Simulation summary

V2O(PO4) (I41/amd)
functional: PBE
modulus of rigidity (G): 77 GPa
modulus of elasticity: 200 GPa

LiCo3Rh4 (Im-3m)
functional: r²SCAN
mean atomic volume: 12.8 A^3/atom